Computed values

When Al3As2Sb in Imm2 is calculated with N12, the E_form is -0.2 eV/atom. When ordered AlAs0.5Sb0.5 in P-4m2 is calculated with vdW-DF-cx (remark: doubtful: it includes the strain energy of another functional's geometry), the E_form is -0.3 eV/atom. We ran optB86b-vdW on V5MoSi2 in P-4m2 (remark: doubtful: it includes the strain energy of another functional's geometry) and found that its E_form is -0.5 eV/atom. We ran TM on MoRuAl in I4mm and found that its E_form is -0.4 eV/atom. When In4AuCu in I422 is calculated with SOGGA11, the E_form is -0.1 eV/atom. When FeC2N2SeS in Cm is calculated with rVV10 (remark: not the ground state), the E_form is 0.2 eV/atom. We ran GAM on IrSi2 in Pnnm and found that its E_form is -0.2 eV/atom. When W3Nb in Pmm2 is calculated with r2SCAN+rVV10+SOC, the E_form is 0.1 eV/atom. When MgScInSi in Pmmm is calculated with DFT-PBEsol, the E_form is -0.4 eV/atom. We ran DFT (LDA) on LaBiO2Se in P21/m (remark: doubtful: it includes the strain energy of another functional's geometry) and found that its E_form is -2.2 eV/atom. When RbScF2BrCl in I4/mmm is calculated with DFT-HSE06, the E_form is -3.0 eV/atom. We ran r2SCAN+rVV10 on YNi2In4 in I4/mmm and found that its E_form is -0.1 eV/atom. When CsSbSTe in R3m is calculated with PBEsol+D3(BJ) (remark: doubtful: it includes the strain energy of another functional's geometry), the E_form is -0.7 eV/atom. When InGaAl4N4P2 in Cm is calculated with SevenNet-l3i5 (machine-learned potential), the E_form is -0.5 eV/atom. We ran DFT (LDA) on CoNiGeSi3 in R3m (remark: doubtful: it includes the strain energy of another functional's geometry) and found that its E_form is -0.5 eV/atom. We ran RPA@r2SCAN on Ag3Zn2Al in Cmmm and found that its E_form is -0.1 eV/atom. When InSnO2 in R-3m is calculated with SevenNet-0 (machine-learned potential), the E_form is -1.3 eV/atom. When Sr3W2O9 in R-3m is calculated with DFT-HSE06, the E_form is -2.7 eV/atom. When CuInTeS in Cc is calculated with DFT (LDA), the E_form is -0.4 eV/atom. We ran DFT-r2SCAN on Y3Sc2Al2N7 in R-3m and found that its E_form is -1.7 eV/atom. We ran DFT (LDA) on HfZr2MoN4 in Pmmm (remark: doubtful: it includes the strain energy of another functional's geometry) and found that its E_form is -1.8 eV/atom. When CaCu2GaGe in I4mm is calculated with PET-OMat-S (machine-learned potential), the E_form is -0.3 eV/atom. When InAlB2N4 in I-42m is calculated with PET-OMAD-S (machine-learned potential), the E_form is -0.6 eV/atom. When PtGeTe in P213 is calculated with optB88-vdW, the E_form is -0.4 eV/atom.